DFT results

M-type yttrium orthotantalate, substitutional tungsten on the tantalum site; DD-RSH-CAM; (+1/0) donor level above the valence band: 4.24 eV; (+1/0) donor level below the conduction band: 2.74 eV; (0/-1) acceptor level above the valence band: 5.08 eV; (0/-1) acceptor level below the conduction band: 1.90 eV; (-1/-3) transition level above the valence band: 6.49 eV; (-1/-3) transition level below the conduction band: 0.50 eV
GaScMgO4 (Imma, orthorhombic), substitutional zinc on the scandium site; HSE06 hybrid DFT (remark: further charges may be stable); (0/-1) acceptor level above the valence band: 0.87 eV; (0/-1) acceptor level below the conduction band: 3.91 eV
C16H12N2O8 (P-1), F on O's site, site 2i at 0.31 0.17 0.72; HSE06 hybrid DFT; (+1/0) donor level above the valence band: 0.77 eV; (+1/0) donor level below the conduction band: 2.47 eV; (0/-1) acceptor level above the valence band: 3.14 eV; (0/-1) acceptor level below the conduction band: 0.10 eV
ordered Ba0.75Sr0.25O (Cmmm, orthorhombic), substitutional praseodymium on the strontium site; r2SCAN with HSE06 band edges (remark: further charges may be stable; 4f levels left out); (+1/0) donor level above the valence band: 3.40 eV; (+1/0) donor level below the conduction band: 0.00 eV
ScYO2Se (P2_1/m, monoclinic), substitutional zirconium on the scandium site; DD-RSH-CAM (remark: further charges may be stable); (+1/0) donor level above the valence band: 3.39 eV; (+1/0) donor level below the conduction band: 0.44 eV
ErNaS2 (R-3m, rhombohedral), hydrogen in an interstitial position; HSE06 hybrid DFT (remark: 4f levels left out); (+1/-1) transition level above the valence band: 2.13 eV; (+1/-1) transition level below the conduction band: 1.12 eV
ordered Mg0.25Zn0.75Se (I-42m, tetragonal), hydrogen in an interstitial position; HSE06 hybrid DFT; (+1/-1) transition level above the valence band: 1.80 eV; (+1/-1) transition level below the conduction band: 0.88 eV
β-stannous sulfide (Cmcm, orthorhombic), substitutional erbium on the tin site; HSE06 hybrid DFT (remark: By its imaginary polar vibration the perfect crystal would distort at 0 K, and these numbers are for the undistorted form; 4f levels left out); (+1/0) donor level above the valence band: 0.57 eV; (+1/0) donor level below the conduction band: 0.00 eV
Sb2Se3 (antimony(III) selenide) (C2/m, monoclinic), substitutional fluorine on the selenium site, Wyck. 4i, x/a = 0.12, y/b = 0, z/c = 0.96; r2SCAN+rVV10 with HSE06 band edges; (+1/-1) transition level above the valence band: 0.64 eV; (+1/-1) transition level below the conduction band: 0.20 eV
α-Al2O3 (R-3c), C on Al's site next to Ga on Al's site; r2SCAN meta-GGA (remark: C_Al–Ga_Al(-4) has rearranged away from the named sites; the host may rearrange around C_Al–Ga_Al(-4); C_Al–Ga_Al(-4) may not be converged; C_Al–Ga_Al(-5) can rearrange into a lower defect; C_Al–Ga_Al(-5) has rearranged away from the named sites; the host may rearrange around C_Al–Ga_Al(-5); some electrons of C_Al–Ga_Al(-5) may be the host's own; C_Al–Ga_Al(-5) may not be converged); (-4/-5) transition level above the valence band: 7.23 eV
alpha-quartz silicon(IV) oxide (P3_221, trigonal), complex formed by substitutional aluminum on the silicon site and fluorine in an interstitial position; PBE0 (remark: Al_Si–F_i can rearrange into a lower defect); (-1/-2) double acceptor level above the valence band: 3.93 eV
Nb9O25P (I-4, tetragonal), native niobium interstitial; HSE06 hybrid DFT (remark: By its imaginary polar vibration the perfect crystal would distort at 0 K, and these numbers are for the undistorted form); (+5/+4) transition level above the valence band: 3.01 eV; (+5/+4) transition level below the conduction band: 0.67 eV; (+4/+3) transition level above the valence band: 3.61 eV; (+4/+3) transition level below the conduction band: 0.08 eV
MgSrBaSi2O7 (P2_1, monoclinic), substitutional nitrogen on the oxygen site, Wyckoff position 2a (0.35, 0.33, 0.74); r2SCAN with HSE06 band edges; (+1/0) donor level above the valence band: 1.05 eV; (+1/0) donor level below the conduction band: 5.25 eV; (0/-1) acceptor level above the valence band: 2.57 eV; (0/-1) acceptor level below the conduction band: 3.73 eV
Al2CaTe4 (P4/nbm, tetragonal), substitutional lanthanum on the calcium site; HSE06 hybrid DFT (remark: further charges may be stable); (+1/0) donor level above the valence band: 1.95 eV; (+1/0) donor level below the conduction band: 0.03 eV
La2SiO5 (P21/c), interstitial H; DD-RSH-CAM (remark: further charges may be stable); (+1/-1) transition level above the valence band: 5.04 eV; (+1/-1) transition level below the conduction band: 2.67 eV
InAlN2 (Pmc21), Mn on In's site; HSE06 hybrid DFT; (+2/+1) double donor level above the valence band: 0.15 eV; (+2/+1) double donor level below the conduction band: 2.35 eV; (+1/0) donor level above the valence band: 0.73 eV; (+1/0) donor level below the conduction band: 1.78 eV; (0/-1) acceptor level above the valence band: 1.66 eV; (0/-1) acceptor level below the conduction band: 0.85 eV